- monoclinic O6Pb2SbTl (space group C2/c): r2SCAN average Bader volume of Tl 15.4 Å^3, average Bader volume of Pb 20.6 Å^3, average Bader volume of Sb 9.1 Å^3, average Bader volume of O 13.0 Å^3
- monoclinic Be2H6Sr (space group C2/m): r2SCAN average Bader volume of Sr 18.8 Å^3, average Bader volume of Be 2.0 Å^3, average Bader volume of H 10.5 Å^3
- BaRuVO6 (space group P312): r2SCAN average Bader volume of Ba 25.4 Å^3, average Bader volume of Ru 10.0 Å^3, average Bader volume of V 6.3 Å^3, average Bader volume of O 14.6 Å^3
- orthorhombic BS3Y4 (space group Cmmm): r2SCAN average Bader volume of Y 15.2 Å^3, average Bader volume of B 25.0 Å^3, average Bader volume of S 27.3 Å^3
- orthorhombic AlIn2PdRh2Zr3 (space group Amm2): r2SCAN average Bader volume of Zr 14.6 Å^3, average Bader volume of Rh 24.4 Å^3, average Bader volume of Pd 23.1 Å^3, average Bader volume of In 20.6 Å^3, average Bader volume of Al 9.5 Å^3
- monoclinic K2SrTe4Th (space group P2/m): r2SCAN+rVV10 average Bader volume of K 22.7 Å^3, average Bader volume of Sr 20.4 Å^3, average Bader volume of Th 24.4 Å^3, average Bader volume of Te 53.9 Å^3
- rhombohedral Au6BaSn8 (space group R-3): r2SCAN average Bader volume of Ba 26.0 Å^3, average Bader volume of Au 28.8 Å^3, average Bader volume of Sn 25.4 Å^3
- trigonal AlGe2YZn (space group P3m1): r2SCAN average Bader volume of Y 16.1 Å^3, average Bader volume of Zn 16.1 Å^3, average Bader volume of Al 9.0 Å^3, average Bader volume of Ge 30.5 Å^3